compound	symmetry	case	functional	remark	computed band gap [eV]
SnPb2STe2	No. 164	-	GGA-PBEsol	doubtful: the gap is so narrow that the bands may be crossed or inverted	0.12
ScWN3	No. 12	at the lattice parameters of YWN3	GGA-PBEsol	-	0.34
AlB2	No. 191	sheared by +3.6% between the [11-20] and [1-100] axes	HSE06 hybrid DFT	-	0.00
Lu2Se3	R-3	on the lattice of Sc2Se3	HSE06 hybrid DFT	-	2.13
Pb5Hf3Ti2O15	No. 160	at 10 GPa	GGA-PBEsol	-	2.57
TiCr5Ga2	No. 115	-	r2SCAN meta-GGA	-	0.00
C9H7P3	No. 2	-	r²SCAN+D3(BJ)	-	1.19
C44H34N2Se6	No. 2	-	DFT-LDA	-	0.00
Zr4Pt4SnGeSi2	No. 6	-	GGA-PBEsol	-	1.18
Nb2Mo5Co	No. 47	-	HISS	-	0.00
Pt4Cd3Al	No. 139	-	HSEsol	-	0.00
MnBeSe2	No. 115	spiral order, spins rotating in 120° steps	PBEsol+U	-	2.14